{"compound": "wurtzite aluminium nitride", "system": "Cr_Al defect, charge +2, spin 1/2, about Cs symmetry, nucleus: N with 1 Cr at 1.81 Å and 3 Al at 1.97 to 1.98 Å, 1.81 Å from the atom with the most spin", "method": "r2SCAN on HSE06 geometries", "quadrupole coupling eQVzz/h of ¹⁴N [MHz]": -0.98, "net spin on the atom (in its Voronoi cell) [electrons]": -0.005}